{"formula": "orthorhombic Y4AuInO", "sg": "Cmcm, No. 63", "xc": "DFT (r2SCAN)", "avg. Bader vol. (Y) [Å³]": 17.4, "avg. Bader vol. (Au) [Å³]": 41.5, "avg. Bader vol. (In) [Å³]": 43.0, "avg. Bader vol. (O) [Å³]": 13.5}
{"formula": "monoclinic Ca3PuN4", "sg": "P2/c, No. 13", "xc": "DFT (r2SCAN)", "convex hull distance ΔE_hull [meV atom⁻¹]": 6, "E_coh [eV atom⁻¹]": 4.84, "density ρ [g/cm3]": 5.98, "SOC-corrected formation energy [eV atom⁻¹]": -1.315}
{"formula": "orthorhombic MoRu2B4", "sg": "Immm, No. 71", "xc": "DFT (r2SCAN)", "compression modulus [GPa]": 328}
{"formula": "orthorhombic AgPt3O6", "sg": "Cmmm, No. 65", "xc": "DFT (r2SCAN)", "enthalpy of formation [eV atom⁻¹]": -0.58}